First-principles data

OH-terminated amorphous SiO2 (4.1 OH nm⁻²), tricarbonyl(cycloheptatriene)molybdenum adsorbed, slab cell with a surface area of 1.45 nm² by HSE06-D3(BJ)//r2SCAN+rVV10 (remark: not checked against measurements; one patch of a glass that a learned potential made; the slab has a lower form) → adsorption energy for molecular (undissociated) adsorption, negative if favourable -1.27 eV